DFT results

* Y2IrCuC [P4/mmm], constrained to the Y2IrAuC lattice: GGA-PBEsol density of states within about 0.2 eV of the Fermi energy 0.316 states/eV per atom, Drude plasma energy ħω_p averaged over directions 3.990 eV, free-carrier plasma energy in the ab plane 3.842 eV, bare c-axis plasma frequency ωp,c 4.269 eV, product of resistivity and electron mean free path, averaged over directions 19.25 10⁻¹⁶ Ω m², ρλ perpendicular to the c-axis 20.84 10⁻¹⁶ Ω m²